DFT results

When HoPtBi (F-43m) is calculated with DFT (PBEsol), the magnetization M is 1.25 Bohr magnetons per atom.

When In2AlGaN4 (Cm, #8) (biaxial ε_∥ = -0.5%, (100) plane) is calculated with GFN1-xTB (tight binding), the atomic volume is 14.7 Å³ per atom.